Simulation summary

| Crystal | Case | Theory | Remark | Result |
|---|---|---|---|---|
| reaction Si(CH3)3(N(C(CH3)(NCH3))(CH3))* → Me-amd* + Si(CH3)3* on Ru(0001) | Me-amd: N,N'-dimethylacetamidinate | harmonic transition-state theory on RPBE//rev-vdW-DF2 | - | log10 of the reverse rate coefficient in s⁻¹ per surface site at 300 °C, for unit coverages of the reacting species -7.9; log10 of the reactive sticking coefficient at 300 °C -23.5 |
| SiF2I2* dissociation into SiF2I* and I* on the Si-terminated C49-TiSi2(021) surface (a < c < b) | - | harmonic transition-state theory on RPBE//rev-vdW-DF2 | a pose with a barely broken bond is lower | log10 of the reverse rate coefficient in s⁻¹ per surface site at 300 °C, for unit coverages of the reacting species -0.1 |
| fragmentation of surface-bound Mo((CH3)3CN)(NH2) into Mo(NH2) and (CH3)3CN adsorbates on Mo/N-terminated beta-Mo2N(001) | - | harmonic transition-state theory on rev-vdW-DF2 | this method missed its lab check on barriers | log10 of the reverse rate coefficient in s⁻¹ per surface site at 300 °C, for unit coverages of the reacting species 7.5 |
| elementary step CH3CH2OH* + F* ⟶ CH3CH2O* + HF* on F-precovered Mo(110) at 10.7 F per nm² | slab cell with a surface area of 1.12 nm² | harmonic transition-state theory on r²SCAN+rVV10//rev-vdW-DF2 | the same calculation in rev-vdW-DF2 missed its lab check on clean surfaces' barriers; an adsorbed state may be short-lived; the layer has a lower arrangement that the search missed | log10 of the reverse rate coefficient in s⁻¹ per surface site at 300 °C, for unit coverages of the reacting species 6.8 |